With rev-vdW-DF2, we obtain for the band of the Si-O stretch of OH bonded to Si (one mode per cell) at the reacting site before the step O-HfCl(OH)2* + H2O → O-Hf(OH)3* + HCl (earlier: HfCl4 binds at O-H and loses Cl as HCl, then H2O replaces the grafted group's Cl with OH, releasing HCl (twice)) on (101)-oriented alpha-cristobalite SiO₂ with 4.9 Q3 Si-OH surface sites per nm² (cell area 1.6 nm²) an average bond length for the stretching mode of 1.629 Å.
Calculations on the band of the antisymmetric C-H stretch of CH3 bonded to N (the 3rd highest in wavenumber of 3 such; one mode per cell) at the reacting site after the step SiMe3(NMe2) → SiMe3* + NMe2* on bare (0001)-oriented β-Si₃N₄ surface (cell area 1.5 nm²) with DFT-PBEsol (remark: the product may have lower forms) yield an average bond length for the stretching mode of 1.108 Å.
With DFT-PBEsol, we obtain for the band of the antisymmetric Hf-O stretch of O bonded to two Hf (one mode per cell) at the reacting site after the step O-HfCl3* + H2O → O-HfCl2(OH)* + HCl (earlier: HfCl4 binds at O-H and loses Cl as HCl) on amorphous HfO₂ with a surface OH density of 6.7 nm⁻² (cell area 1.2 nm²) (remark: one small patch, and a learned potential made the glass; the product may have lower forms) an average bond length for the stretching mode of 1.907 Å.